DFT results

Within r²SCAN, a silicon substitutional on germanium in MnP-type PdGe (x_Si = 6.25%) is found to have a density of states within about 0.4 eV of the Fermi level of 0.269 states/eV per atom.
Within PBE, a chlorine substitutional on selenium in trigonal PdTeSe in P3m1 (on 1 of 9 sublattice sites) is found to have a density of states within about 0.4 eV of the Fermi level of 0.446 states/eV per atom.
Within PBE, neutral antisite aluminum on the ruthenium sublattice in cubic RuRhAgAl in F-43m (calculated in a cell of 32 atoms) is found to have a density of states within about 0.4 eV of the Fermi level of 0.970 states/eV per atom.
Within r²SCAN, a neutral vacancy on the silicon sublattice (next to 2 Si, 3 Ti and 4 Zr) in monoclinic ZrTiSi2 in P2_1/m (calculated in a cell of 32 atoms) is found to have a density of states within about 0.4 eV of the Fermi level of 0.471 states/eV per atom.
monoclinic WMoP3As in Cm was studied in LDA, where its density of states within about 0.4 eV of the Fermi level equals 0.191 states/eV per atom.
A gallium substitutional on germanium in tetragonal ScTaGe2Te2 in P4mm (on 1 of 8 sublattice sites) was studied in PBEsol, where its density of states within about 0.4 eV of the Fermi level equals 0.317 states/eV per atom.
Within r²SCAN, Pb substituting for Hf in HfZrN2 in Pmma (12.5% Pb) is found to have a density of states within about 0.4 eV of the Fermi level of 0.242 states/eV per atom.
Within PBEsol, an indium substitutional on tin in trigonal SnSi2Ge3 in P3m1 (on 1 of 4 sublattice sites) is found to have a density of states within about 0.4 eV of the Fermi level of 0.103 states/eV per atom.